DFT results

At the r2SCAN+rVV10 level, hexagonal Sr3SbAs2 (space group P-62m) shows a G of 24 GPa and an elastic modulus (E) of 59 GPa.
At the HSE06, as a correction to r2SCAN+rVV10 level, a (110) slab of tetragonal GaAlTeO6 (space group P4_2nm) (against: GaAs) shows an ionisation energy calculated with HSE06 of 9.31 eV and an EA (HSE06) of 5.50 eV.
According to r2SCAN+rVV10, the (100) surface of Zn2TeO5 (space group C2/c) has an E_vac − E_CBM (semilocal DFT) of 5.53 eV and an ionisation potential from a semi-local functional of 7.62 eV.
At the r2SCAN meta-GGA level, tetragonal BaAu2Ge2 (space group I4/mmm) shows a formation energy of -0.52 eV atom⁻¹.